(O2)SbF6 (C2/m) was studied in r2SCAN+rVV10, where its density equals 3.26 g/cm³, its energy above competing phases equals 42 meV/atom and its cohesive energy equals 3.25 eV/atom.

rhombohedral Pd2Cd (R-3m, #166) was studied in rev-vdW-DF2, where its net moment equals 0.00 μB/atom.

Within r2SCANh, of the electrons alone, at long wavelengths, orthorhombic ZnAs2 (zinc diarsenide) (Pna21, #33) is found to have a birefringence of 0.148 and a refractive index of 3.126.

tetragonal Ag2MgSiTe4 (I-42m, #121) was studied in DFT (r2SCAN), where its volume equals 31.3 Å³/atom.

Within r2SCAN, averaged at 300 K, over all directions, tetragonal SrLu2H4O2 (I4/mmm, #139) is found to have a mean hole mass of 0.43 mₑ.

tetragonal Be2GeS4 (I-42m, #121) was studied in r2SCANh, where its theoretical least direct gap equals 3.86 eV, its theoretical band gap with spin-orbit coupling equals 3.09 eV, its density equals 2.96 g/cm³ and its energy above competing phases equals 39 meV/atom.

monoclinic Sn3O4 (tritin tetroxide) (P21/c, #14) was studied in HSEsol, where its theoretical least direct gap equals 2.71 eV, its density equals 6.26 g/cm³ and its energy above competing phases equals 32 meV/atom.

rhombohedral Sn2GeAs2 (R-3m, #166) was studied in vdW-DF3-opt2, where its volume equals 24.0 Å³/atom.